DFT results

Task: estimate the PET-OMAD-S+D3(BJ) (machine-learned potential) result for HfSiC2 in P63mc, hexagonal.
Answer: bulk modulus 176 GPa

Q: What does r2SCAN meta-GGA give for VPtGe in P21/m, monoclinic (remark: without LO-TO splitting)?
A: The top optical phonon is 316 cm-1.

Task: estimate the DFT (PBEsol) result for PbLaAgSeTe2 in Cmcm, orthorhombic.
Answer: transverse speed of sound in a polycrystal 1.456 km/s and elastic Debye temperature 159.0 K

Task: estimate the DD-RSH-CAM result for NaH2N in P-421m, tetragonal (-1% isotropic strain within the (001) plane).
Answer: calculated smallest direct gap 6.147 eV

Q: What does DFT-LDA give for HgZn3S4 in P-43m (remark: without LO-TO splitting)?
A: The top optical phonon is 326 cm-1.

Task: estimate the r2SCAN+D3(BJ)-ATM result for ZnAlNO in Pmc21, orthorhombic (remark: without LO-TO splitting).
Answer: top optical phonon 787 cm-1

Q: What does SevenNet-l3i5 (machine-learned potential) give for MgHg3O4 in Cmmm, orthorhombic?
A: The energy of formation is -0.72 eV/atom.

Task: estimate the HSE06 hybrid DFT result for NbTaWMo in Pmmm (remark: without LO-TO splitting).
Answer: top optical phonon 253 cm-1

Q: What does HISS+SOC give for NbRuPt2 in P4/mmm, tetragonal?
A: The density of states within about 0.2 eV of the Fermi level is 0.503 states/eV per atom and the mean Fermi velocity is 4.559 10⁵ m/s.

Task: estimate the DFT-LDA result for RhPt4Al5 in P4/mmm, tetragonal (remark: doubtful: it includes the strain energy of another functional's geometry).
Answer: energy of formation -0.95 eV/atom

Task: estimate the rev-vdW-DF2 result for RuO4 in C2/c, monoclinic (at a pressure of 6 GPa).
Answer: volume 12.4 Å³/atom

Q: What does DFT (PBEsol) give for SrZnAl2O5 in C2, monoclinic?
A: The static permittivity is 14.4.